First-principles data

Task: estimate the HSE06 on r2SCAN geometries result for an O atom (of a hydroxyl; neighbours Ga at 1.86 Å (which has 5 O), Ga at 1.96 Å (6 O); H at 1.014 Å; 1.01 Å from the defect) at an O vacancy holding two H (charge +2; as one H on metal and a hydroxyl; the missing O was bonded to 1 In and 2 Ga; nearest metals Ga at 1.8 Å, Ga at 2.0 Å, In at 2.6 Å, In at 3.3 Å and In at 3.3 Å) in amorphous In-Ga-O with In:Ga = 2:1 (remark: such values missed their lab check; a learned potential made the glass; includes a lasting rearrangement of the glass).
Answer: ¹⁷O NMR quadrupolar coupling parameter C_Q 5.62 MHz and electric field gradient asymmetry parameter 0.52

Q: What does HSE06 on r2SCAN geometries give for an O atom (bonded to 2 Ga and 1 Zn; 2.87 Å from the defect) at an O vacancy (charge 0; the missing O was bonded to 2 Ga and 1 Zn; nearest metals Ga at 1.3 Å, Zn at 1.8 Å, Ga at 2.4 Å, Ga at 2.9 Å and Zn at 3.5 Å) in amorphous Ga-Zn oxide (Ga:Zn = 5:1) (remark: such values missed their lab check; a learned potential made the glass)?
A: The ¹⁷O NMR quadrupolar coupling parameter C_Q is 6.19 MHz.

Task: estimate the r2SCAN meta-GGA result for an O atom (bonded to 3 In and 1 Zn at 1.92 to 2.48 Å) in amorphous In-Zn oxide (In:Zn = 1:2) (defect-free, quenched sample 5) (remark: such values missed their lab check; a learned potential made the glass).
Answer: ¹⁷O NMR quadrupolar coupling parameter C_Q -1.96 MHz and electric field gradient asymmetry parameter 0.55

Task: estimate the r2SCAN meta-GGA result for an O atom (bonded to 4 In; 3.70 Å from the defect) at an O vacancy (charge +2; the missing O was bonded to 3 In; nearest metals In at 2.2 Å, In at 2.4 Å, In at 2.7 Å, Zn at 2.9 Å and In at 3.4 Å) in amorphous In-Zn-O with In:Zn = 5:1 (remark: such values missed their lab check; a learned potential made the glass).
Answer: ¹⁷O NMR quadrupolar coupling parameter C_Q 1.43 MHz and electric field gradient asymmetry parameter 0.50

Task: estimate the LAK on r2SCAN geometries result for an O atom (bonded to 3 In; 3.67 Å from the defect) at an O vacancy (charge +2; the missing O was bonded to 3 In and 1 Ga; nearest metals Ga at 2.0 Å, In at 2.3 Å, In at 2.7 Å, In at 2.8 Å and In at 3.1 Å) in amorphous In-Ga oxide (In:Ga = 3:1) (remark: such values missed their lab check; a learned potential made the glass).
Answer: ¹⁷O NMR quadrupolar coupling parameter C_Q 5.14 MHz

Task: estimate the LAK on r2SCAN geometries result for an O atom (bonded to 2 In and 2 Zn; 3.72 Å from the defect) at interstitial H (charge +1; as a hydroxyl; nearest metals Ga at 2.4 Å, Ga at 2.5 Å, In at 2.6 Å, Ga at 2.7 Å and In at 3.0 Å) in a-In–Ga–Zn–O with cation ratio In:Ga:Zn = 1:2:1 (remark: such values missed their lab check; a learned potential made the glass; the sign means little, as η is near 1).
Answer: ¹⁷O NMR quadrupolar coupling parameter C_Q -1.86 MHz

Task: estimate the r2SCAN meta-GGA result for an O atom (bonded to 2 In and 2 Zn at 1.97 to 2.18 Å) in amorphous In-Zn-O with In:Zn = 2:1 (defect-free, quenched sample 6) (remark: such values missed their lab check; a learned potential made the glass).
Answer: ¹⁷O NMR quadrupolar coupling parameter C_Q -2.40 MHz and electric field gradient asymmetry parameter 0.71

Q: What does r2SCAN meta-GGA give for an O atom (bonded to 1 Ga and 3 Zn; 3.12 Å from the defect) at an O vacancy holding one H (charge -1; as H on metal; the missing O was bonded to 2 In and 1 Ga; nearest metals In at 1.9 Å, Ga at 1.9 Å, In at 2.4 Å, Zn at 2.6 Å and Zn at 3.3 Å) in a-In–Ga–Zn–O with cation ratio In:Ga:Zn = 2:1:3 (remark: such values missed their lab check; a learned potential made the glass; it may ionize in a larger cell; metals trap two of the electrons, and in HSE06 such forms are almost never as stable as charge +1)?
A: The ¹⁷O NMR quadrupolar coupling parameter C_Q is -3.27 MHz and the electric field gradient asymmetry parameter is 0.69.

Task: estimate the LAK on r2SCAN geometries result for an O atom (bonded to 3 Ga; 2.72 Å from the defect) at an O vacancy with one H 2.9 Å away (charge -1; as H on metal; the missing O was bonded to 4 Ga; the metals nearest to the vacant site are Ga at 1.4 Å, Ga at 1.5 Å, Ga at 2.4 Å, Ga at 3.5 Å and Ga at 3.8 Å) in amorphous In-Ga oxide (In:Ga = 1:5) (remark: such values missed their lab check; a learned potential made the glass; metals trap two of the electrons, and in HSE06 such forms are almost never as stable as charge +1).
Answer: ¹⁷O NMR quadrupolar coupling parameter C_Q 5.52 MHz

Q: What does HSE06 on r2SCAN geometries give for an O atom (bonded to 2 In and 2 Zn; 2.92 Å from the defect) at an O vacancy holding one H (charge +1; as H on metal; the missing O was bonded to 4 Zn; nearest metals Zn at 1.9 Å, Zn at 2.0 Å, Zn at 2.0 Å, Zn at 3.0 Å and Zn at 3.5 Å) in amorphous In-Zn oxide (In:Zn = 1:3) (remark: such values missed their lab check; a learned potential made the glass; the sign means little, as η is near 1)?
A: The ¹⁷O NMR quadrupolar coupling parameter C_Q is 2.37 MHz.

Task: estimate the LAK on r2SCAN geometries result for an O atom (bonded to 3 Ga; 3.98 Å from the defect) at interstitial H (charge -1; as a hydroxyl; nearest metals Ga at 2.5 Å, Ga at 2.5 Å, Ga at 2.5 Å, Ga at 2.6 Å and In at 2.8 Å) in amorphous In-Ga-O with In:Ga = 1:2 (remark: such values missed their lab check; a learned potential made the glass; metals trap two of the electrons, and in HSE06 such forms are almost never as stable as charge +1; includes a lasting rearrangement of the glass).
Answer: ¹⁷O NMR quadrupolar coupling parameter C_Q 4.60 MHz

Q: What does HSE06 on r2SCAN geometries give for an O atom (bonded to 2 Ga and 1 Zn; 2.62 Å from the defect) at an O vacancy holding one H (charge +1; as H on metal; the missing O was bonded to 2 Ga and 1 Zn; nearest metals Ga at 1.6 Å, Zn at 2.4 Å, Ga at 2.4 Å, Ga at 3.1 Å and Ga at 3.1 Å) in amorphous Ga-Zn-O with Ga:Zn = 2:1 (remark: such values missed their lab check; a learned potential made the glass)?
A: The ¹⁷O NMR quadrupolar coupling parameter C_Q is 5.82 MHz.

Q: What does HSE06 on r2SCAN geometries give for an O atom (bonded to 1 Ga and 2 Zn at 1.84 to 2.02 Å) in a-In–Ga–Zn–O with cation ratio In:Ga:Zn = 1:4:1 (defect-free, quenched sample 3) (remark: such values missed their lab check; a learned potential made the glass)?
A: The ¹⁷O NMR quadrupolar coupling parameter C_Q is 3.51 MHz.

Task: estimate the LAK on r2SCAN geometries result for an O atom (bonded to 1 In and 2 Ga; 2.85 Å from the defect) at interstitial H (charge -1; as a hydroxyl; nearest metals Ga at 2.4 Å, Ga at 2.8 Å, Zn at 2.8 Å, In at 2.9 Å and In at 3.1 Å) in a-In–Ga–Zn–O with cation ratio In:Ga:Zn = 2:3:1 (remark: such values missed their lab check; a learned potential made the glass; it may ionize in a larger cell; metals trap two of the electrons, and in HSE06 such forms are almost never as stable as charge +1; includes a lasting rearrangement of the glass).
Answer: ¹⁷O NMR quadrupolar coupling parameter C_Q 5.06 MHz

Q: What does HSE06 on r2SCAN geometries give for an O atom (bonded to 2 Ga and 1 Zn; 2.68 Å from the defect) at an O vacancy holding one H (charge +1; as H on metal; the missing O was bonded to 2 Ga and 2 Zn; nearest metals Ga at 1.8 Å, Ga at 2.1 Å, Zn at 2.4 Å, Zn at 2.4 Å and Zn at 3.5 Å) in amorphous Ga-Zn-O with Ga:Zn = 1:1 (remark: such values missed their lab check; a learned potential made the glass)?
A: The ¹⁷O NMR quadrupolar coupling parameter C_Q is 5.22 MHz.

Q: What does r2SCAN meta-GGA give for an O atom (bonded to 1 In and 3 Zn at 1.94 to 2.22 Å) in a-In–Ga–Zn–O with cation ratio In:Ga:Zn = 5:1:6 (defect-free, quenched sample 5) (remark: such values missed their lab check; a learned potential made the glass)?
A: The ¹⁷O NMR quadrupolar coupling parameter C_Q is 1.32 MHz and the electric field gradient asymmetry parameter is 0.55.

Q: What does LAK on r2SCAN geometries give for an O atom (bonded to 1 Ga and 2 Zn; 3.97 Å from the defect) at interstitial H (charge -1; as a hydroxyl; nearest metals Zn at 2.5 Å, In at 2.8 Å, In at 3.0 Å, In at 3.1 Å and Zn at 3.2 Å) in amorphous In-Ga-Zn oxide (In:Ga:Zn = 2:1:2) (remark: such values missed their lab check; a learned potential made the glass; metals trap two of the electrons, and in HSE06 such forms are almost never as stable as charge +1)?
A: The ¹⁷O NMR quadrupolar coupling parameter C_Q is 3.92 MHz.

Task: estimate the LAK on r2SCAN geometries result for an O atom (bonded to 2 In and 1 Ga; 3.97 Å from the defect) at interstitial H (charge -1; as a hydroxyl; nearest metals Ga at 2.3 Å, Ga at 2.5 Å, In at 2.6 Å, Ga at 2.6 Å and In at 2.9 Å) in amorphous In-Ga-O with In:Ga = 1:1 (remark: such values missed their lab check; a learned potential made the glass; metals trap two of the electrons, and in HSE06 such forms are almost never as stable as charge +1; includes a lasting rearrangement of the glass).
Answer: ¹⁷O NMR quadrupolar coupling parameter C_Q 6.73 MHz

Q: What does HSE06 on r2SCAN geometries give for an O atom (bonded to 1 In and 3 Ga; to 3 Ga without the defect; 2.62 Å from the defect) at an O vacancy holding two H (charge +2; as one H on metal and a hydroxyl; the missing O was bonded to 2 In, 1 Ga and 1 Zn; nearest metals Zn at 1.8 Å, Ga at 1.9 Å, In at 2.8 Å, In at 2.8 Å and In at 3.2 Å) in a-In–Ga–Zn–O with cation ratio In:Ga:Zn = 3:2:1 (remark: such values missed their lab check; a learned potential made the glass; the sign means little, as η is near 1)?
A: The ¹⁷O NMR quadrupolar coupling parameter C_Q is 3.94 MHz.

Q: What does LAK on r2SCAN geometries give for an O atom (bonded to 2 In and 1 Zn; 3.46 Å from the defect) at an O vacancy (charge +2; the missing O was bonded to 1 In and 3 Zn; nearest metals In at 1.9 Å, Zn at 2.2 Å, Zn at 2.6 Å, Zn at 3.0 Å and Zn at 3.3 Å) in amorphous In-Zn-O with In:Zn = 1:1 (remark: such values missed their lab check; a learned potential made the glass; includes a lasting rearrangement of the glass)?
A: The ¹⁷O NMR quadrupolar coupling parameter C_Q is 4.51 MHz.